Compound & Symmetry & Case & Theory & Remark & Result & experimental value \\
\hline
A15 trivanadium silicide & Pm-3n, cubic & -2% [110] uniaxial strain & PBEsol & without LO-TO splitting & top optical phonon 370 cm⁻¹ & - \\
NaTe & P63/mmc & - & PET-MAD-S 1.6 (machine-learned potential) & - & volume 32.1 Å³ per atom & - \\
Ga3AlN4 & R3m, rhombohedral & +1.6% [11-20] uniaxial strain & r²SCAN & - & calculated band gap 2.51 eV & Al0.25Ga0.75N (alloy): optical gap 4.2 eV (film, nanostructure, 10 K, approximate absorption edge, waveguide layer in GaN quantum dot heterostructure, photoluminescence excitation) \\
CaIn2Se4 & Fd-3m & - & HSE06 & - & mean electron mass 0.16 electron masses & - \\